First-principles data

compound & space group & system & functional & remark & result \\
\hline
Cs4Ca2Cl4IBr3 & #38 & -0.5% uniaxial deformation along [010] & GGA-PBEsol & doubtful & hole effective mass (harmonic mean over directions) 1.600 m_e \\
Co7Ni2 & #162 & - & r²SCAN & - & ΔHf 0.0 eV/atom \\
IrCuC4 & #65 & - & N12 & - & average DOS within approximately ±0.2 eV of the Fermi level 0.498 states/eV per atom \\
Sr3AsClBr2 & #123 & - & GGA-PBEsol & - & ΔHf -2.0 eV/atom \\
beta2-Na2UF6 & - & - & GGA-PBEsol & - & elastic constant C44 24.13 GPa; maximum local spin moment 1.661 μ_B; isotropic Poisson ratio (VRH) 0.296; longitudinal acoustic velocity (polycrystalline average) 3.876 km s⁻¹; S-wave velocity of the polycrystalline material 2.087 km s⁻¹; Debye temperature derived from elastic moduli 297.3 K \\
Ca2Si3O8 & C2/m & - & GGA-PBEsol & - & volume 10 Å³ per atom \\
MgMnCoPt & #111 & (100) in-plane biaxial strain of +2% & r2SCAN+rVV10 & - & magnetic moment per atom 1.3 μB/atom \\
TiSiC2 & #186 & +1.5% uniaxial deformation along [11-20] & DFT-LDA & - & conduction-band effective mass 0.67 m_e \\
Ti3Ru2Ir & #139 & ordered, space group I4/mmm, 67% unlike pairs & rSCAN & doubtful: it includes the strain energy of another functional's geometry & ΔHf -0.9 eV/atom \\
SiSn & #156 & - & r²SCAN & - & volume 27 Å³ per atom \\
Hf3Rh2PdAl3 & #189 & - & mBEEF & - & average DOS within approximately ±0.2 eV of the Fermi level 0.456 states/eV per atom \\
Ta2MoO8 & #35 & [010]–[001] shear strain: +2.25% & SCAN & doubtful: the cells may differ in a second way, such as a distortion that only some of them made, so their differences needn't come from the stated change & hole effective mass (harmonic mean over directions) 2.343 m_e; strain energy per atom -0.407 meV atom⁻¹ \\
GdY2Zn6Al6 & #69 & - & PET-OMat-S (machine-learned potential) & - & volume 19 Å³ per atom \\
Ca5BiPO2 & #8 & - & r²SCAN & doubtful & hole effective mass (harmonic mean over directions) 0.591 m_e \\
Cd2Hg3S2Se3 & #8 & -3.6% biaxial strain parallel to (100), zero out-of-plane strain & MACE-MPA-0 (machine-learned potential) & - & strain energy per atom 24.37 meV atom⁻¹; average in-plane stress (tensile positive) -4.026 GPa \\
KMnBiCl6 & #149 & spin-polarized, FM & WC & - & maximum local spin moment 4.328 μ_B \\
SnTiMoSe6 & #156 & - & r2SCAN+rVV10 & - & density 5.929 g/cm^3; mean nearest-neighbor separation 2.599 Å; lattice constant a 3.594 Å; ⟨d⟩ from the Ti site to its 6 NNs 2.563 Å \\
Pt2NiAgCo8 & #10 & at the lattice parameters of Pt2NiAgCu8 & HSE & - & average DOS within approximately ±0.4 eV of the Fermi level 0.281 states/eV per atom; spin polarization near EF -41.25 %; maximum local spin moment 2.330 μ_B \\
MgZnMo2N4 & #164 & - & AM05 & - & ΔHf -0.8 eV/atom \\
KAgHgS2 & #12 & - & GGA-PBEsol & - & ΔHf -0.5 eV/atom \\
MnFe2Pt2Ni & P4/mmm & - & revTPSS & not the ground state & magnetic moment per atom 1.9 μB/atom \\
Y2ScInN4 & #25 & - & r²SCAN & - & volume 13 Å³ per atom \\
Ni3Pd3Ga2 & Pmmm & - & r²SCAN & - & average DOS within approximately ±0.2 eV of the Fermi level 0.611 states/eV per atom; spin polarization near EF -66.69 %; Voigt–Reuss–Hill shear modulus 67.37 GPa; polycrystalline Young's modulus (Hill) 180.1 GPa; maximum local spin moment 0.564 μ_B; isotropic Poisson ratio (VRH) 0.337 \\
TlPtBiO6 & #149 & - & HSE & doubtful: it includes the strain energy of another functional's geometry & ΔHf -0.6 eV/atom \\
PtBiS & #198 & - & BEEF-vdW & - & isotropic Poisson ratio (VRH) 0.350; longitudinal acoustic velocity (polycrystalline average) 3.359 km s⁻¹; S-wave velocity of the polycrystalline material 1.612 km s⁻¹; Debye temperature derived from elastic moduli 191.5 K \\
Ca2LaInS4 & #10 & (001) in-plane biaxial strain of +1.2% & PET-OMat-S (machine-learned potential) & - & volume 26 Å³ per atom \\
Rb2O8IBr & #119 & - & MACE-MPA-0+D3(BJ) (machine-learned potential) & - & volume 20 Å³ per atom \\
SrAg2Al2 & #129 & - & GGA-PBEsol & - & volume 21 Å³ per atom \\
Li2CdSiS4 & #121 & - & PET-MAD-S 1.6 (machine-learned potential) & - & elastic constant C44 24.31 GPa; isotropic Poisson ratio (VRH) 0.307; longitudinal acoustic velocity (polycrystalline average) 5.020 km s⁻¹; S-wave velocity of the polycrystalline material 2.647 km s⁻¹; Debye temperature derived from elastic moduli 322.1 K \\
ScRhPtSn & #119 & (110) in-plane biaxial strain of +4.5% & PBEsol+DMFT & - & largest local d moment surviving at long times in the paramagnet 0.079 μ_B; largest instantaneous d-shell moment m_inst 1.175 μ_B; mass enhancement factor 1.071 \\
Bi2Pb2O7 & Fd-3m & - & GGA-PBEsol & - & hole effective mass (harmonic mean over directions) 4.314 m_e \\
Pd5Si & #189 & - & r²SCAN & doubtful: it includes the strain energy of another functional's geometry & ΔHf -0.2 eV/atom \\